Calculated properties

wurtzite CdSe in P63mc, +6.75% shear strain between [11-20] and [0001] by HSE06 hybrid DFT → mean nearest-neighbour distance 2.654 angstrom, minimum first-shell distance around Cd 2.654 angstrom, longest Cd–neighbour distance in the first coordination sphere 2.669 angstrom